Calculated properties

MS-B86bl gives a (100)-oriented YB2C surface (Pbam) (d_slab = 13.4 Å) a calculated band gap of 0.00 eV.

MACE-MPA-0 (machine-learned potential) predicts that Heusler ScPd2Pb has a formation energy of -0.66 eV/atom.

HSE06 hybrid DFT predicts that a (001)-cut slab of TiIn (t_film ≈ 10 Å, surface ∥ parent {10-10}_hex, Cd replacing the outermost In) has a density of states within about 0.2 eV of the Fermi level of 0.389 states/eV per atom, a spin polarisation near the Fermi level of -19.31 % and a largest spin moment on one atom of 1.530 μB.

BEEF-vdW predicts that IrRhNi2 (I-4m2) has a density of states within about 0.4 eV of the Fermi level of 1.494 states/eV per atom.

r2SCAN meta-GGA gives Rh4Ni3Ge (I4/mmm) (remark: doubtful) a lowest optical phonon at the zone centre (negative if imaginary) of 108.6 cm⁻¹.

PET-OMat-S (machine-learned potential) predicts that Mg_Ba^0 in BaSrMg2Si2 (P4mm) (24-atom supercell, elemental reference states) has a formation energy of 1.45 eV.

vdW-DF2 gives C_i^0 in La4IrPdTe2 (P2/m) (32-atom supercell, elemental reference states) (remark: doubtful: it includes the strain energy of another functional's geometry) a formation energy of 1.81 eV.

GGA-PBEsol gives a (100)-oriented HgZn4Te5 surface (Imm2) (d_slab = 6.5 Å) an ionization potential of 5.16 eV.

DFT-LDA predicts that a (010)-oriented SrMg5In6 surface (Cmmm) (d_slab = 21.2 Å) (remark: doubtful) has a density of states within about 0.2 eV of the Fermi level of 0.504 states/eV per atom.

PET-MAD-S 1.6+D3(BJ) (machine-learned potential) gives V_N^0 (site 2 of 4) in ScIn6GaN8 (C2/m) (32-atom supercell, elemental reference states) a formation energy of 1.56 eV.

GGA-PBEsol predicts that a (010)-oriented SrAgCrTe3 surface (P2_1/m) (d_slab = 6.3 Å) has a largest spin moment on one atom of 3.197 μB.

PBEsol+SOC gives a (111)-oriented cobalt surface (Fm-3m) (d_slab = 8.0 Å) a density of states within about 0.2 eV of the Fermi level of 0.815 states/eV per atom, a largest spin moment on one atom of 1.706 μB and a largest orbital moment on one atom, in size of 0.078 μB.

PET-MAD-S 1.6 (machine-learned potential) predicts that RaCd2Sb2 (P-3m1) has a volume of 34.2 Å³/atom.

DD-RSH-CAM gives GaBPSb (P3m1) a calculated widest gap near the Fermi level of 1.347 eV and a calculated gap between filled and empty levels of 1.347 eV.

HSE06 hybrid DFT predicts that a (10-11) film of PtAg (about 9 Å thick ({20-21} on the underlying hexagonal axes), with Zn for the outermost Ag) has a calculated band gap of 0.00 eV.

DFT-LDA gives Fe5Pt3 (Cmmm) a density of states within about 0.4 eV of the Fermi level of 1.000 states/eV per atom, a spin polarisation near the Fermi level of -46.87 % and a largest spin moment on one atom of 2.814 μB.